The reaction C6H15O3Si* + H2 → Si(nPr)(OMe)3 + H* at a full inhibitor layer of trimethoxy(propyl)silane (bound by Si(nPr)(OMe)3 → SiC6H15O3* + ½ H2; 1.9 per nm²) on Ru (0001), bare (1.57 nm² cell) was studied in r²SCAN+rVV10 (remark: the reference surface relaxed to a lower form), where its transition-state Bader charge of the reacting C atom equals -0.96 e.